DFT results

We ran r2SCAN+rVV10 on SeO₂ (selenium dioxide) [#19] and found that its formation energy is -0.70 eV per atom. Experimentally, SeO2 (P42/mbc) has a formation enthalpy of -56.33 kcal/mol (298 K).
When NdAlO₃ (neodymium aluminate) [#74] is calculated with r²SCAN, the density is 6.86 g/cm³ and the energy above competing phases is -74 meV/atom. In the lab, NdAlO3 (R-3c) shows a density of 7030 kg/m³.
When Ir₂ZnTe [#129] is calculated with r²SCAN, the bulk modulus is 43 GPa.
When Be₃TeSe₂ [#36] (carriers: holes) is calculated with HSE06 without spin-orbit coupling, averaged at 300 K, over all directions, the mean hole mass in HSE06 without spin-orbit coupling is 0.69 mₑ.
We ran r²SCAN on Fe₄GeTe [#189] and found that its net magnetic moment is 1.68 μB per atom.
When the (100) surface plane of Hf₃Ge [#86] is calculated with r²SCAN, the surface energy is 2.00 J/m².
We ran r2SCAN+rVV10 on Al₃SbTe₃ [#8] and found that its density is 4.52 g/cm³, its energy above competing phases is 31 meV/atom and its cohesive energy is 3.48 eV/atom.
When CaHg2Cl6 [P42/mnm] is calculated with HSE, the theoretical least direct gap is 3.19 eV.
When the (112) surface of PbO [I41/a] is calculated with r²SCAN, the surface energy is 0.32 J/m².
When PbThCl₆ [#2] (non-spin-polarized) is calculated with r2SCAN+rVV10, the density is 4.78 g/cm³ and the cohesive energy is 4.27 eV/atom.
We ran r²SCAN on the (100) surface plane of Y₂(CN₂)₃ (yttrium carbodiimide) [#12] and found that its surface energy is 0.58 J/m².
When tetragonal tungsten bronze K₃W₅O₁₅ is calculated with r²SCAN, the formation energy is -2.37 eV per atom.
We ran r²SCAN on the (201) surface of Ba4GeO [Cmcm] and found that its work function is 2.33 eV.
We ran r²SCAN on BOF (boron oxyfluoride) [#29] and found that its shear modulus is 36 GPa and its Young's modulus is 81 GPa.
We ran r2SCAN with independent particles and HSE06's gap on cubic pyrochlore scandium pyrogermanate (gap: HSE06, wavelength: 589, thickness: 500) and found that its spread of the onset of absorption between polarisations is 0.00 eV, its absorption coefficient at 589 nm is 0.00 per μm, its limiting solar efficiency of a film 500 nm thick is 0.0 %, its electronic permittivity by independent particles is 3.96 and its Abbe number is 44.1.
When NaIrO₃ [#63] is calculated with r²SCAN, the largest atomic moment is 0.37 μB, the magnetisation is 0.00 T, the size of the spin polarisation at Fermi level is 0.00 % and the lead of parallel spins over the best other order is -6 meV per magnetic atom.
When Sc₃CO₂ [#71] is calculated with r²SCAN, the density is 4.28 g/cm³, the energy above competing phases is -47 meV/atom, the cohesive energy is 6.79 eV/atom and the states at Fermi level is 0.22 per eV per atom.
We ran DD-RSH-CAM with spin-orbit coupling on chalcopyrite CaGeN₂ and found that its theoretical excess of the least direct gap over the band gap by DD-RSH-CAM is 0.00 eV.
We ran r²SCAN on MgPt5Ag3 [P31m] and found that its theoretical band gap is 0.00 eV.
We ran r²SCAN on Fe₃Co₅ [#65] and found that its density is 8.49 g/cm³, its energy above competing phases is 15 meV/atom, its cohesive energy is 4.85 eV/atom and its states at Fermi level is 0.68 per eV per atom.
When LaAsO4 [I41/amd] is calculated with r²SCAN, the shear modulus is 37 GPa and the Young's modulus is 100 GPa.
We ran PET-MAD, on structures that it relaxed and DFT didn't on the (101̄) surface plane of Ba₂MnO₃ [#15] (remark: on (10−1), with the saddle 0.52 eV below the gas) and found that its barrier to splitting gaseous H2 by a learned potential, which relaxed the structures is 0.00 eV.
We ran the study of a defect (r2SCAN+rVV10, against HSE06's band edges) on H in an interstitial position in Cd₂RuCl₆ [#12] and found that its defect's formation energy in mid-gap, under the growth that favours it is 1.86 eV.
When the (0001) surface plane of Ba₂Pd₆Si [#166] is calculated with r²SCAN, the work function is 2.58 eV.
When NaBiTe₂ [#166] is calculated with r2SCAN+rVV10, the net magnetic moment is 0.00 μB per atom.
We ran r²SCAN on VWC₂ [#194] and found that its density is 11.04 g/cm³, its energy above competing phases is 156 meV/atom, its cohesive energy is 7.20 eV/atom and its states at Fermi level is 0.38 per eV per atom.
We ran HSE on ScOI (scandium oxyiodide) [#12] and found that its volume is 24.3 Å³ per atom.
When Sc₄Hf₇N₁₂ [#12] is calculated with r²SCAN, the bulk modulus is 237 GPa.
When Cd₂P₂Se₆ (cadmium phosphorus triselenide) [#15] is calculated with r2SCAN+rVV10, the volume is 26.1 Å³ per atom.
We ran r²SCAN on CdAl2SiP4 [Pmn21] and found that its net magnetic moment is 0.00 μB per atom.
When Zr₃Ge [#86] is calculated with r²SCAN, the energy of the cheapest swap of two unlike atoms is 3.03 eV.
We ran r2SCAN+rVV10 on Zn2Ni(BF4)2F6 [P-3] and found that its formation energy is -2.58 eV per atom.